Computed values

Ca3AsPO8 (R3m) by PBE => computed E_g 4.1 eV
TiPt2S2Se4 (Cm) by PBE => computed E_g 0.5 eV
YBi2SbS6 (Cm), two-dimensional crystal, 2-layer-thick film by PBE+D3(BJ) => computed E_g 0.8 eV
cubic perovskite strontium titanate by LDA => computed E_g 1.8 eV; vs measured: band gap = 3.3 eV (perovskite)
MoSeTe (P-3m1), sheet, 2 layers by HSE06@PBE => computed E_g 1.1 eV
HfWO5 (Pmma) by HSE06@PBE => computed E_g 1.8 eV
zirconia (ZrO2) (Pca21) by PBE => computed E_g 3.9 eV; vs measured: ZrO2 (phase not stated): band gap = 5.8 eV (indirect)
Na2PtH4 (I4/mmm) by PW91 => computed E_g 2.1 eV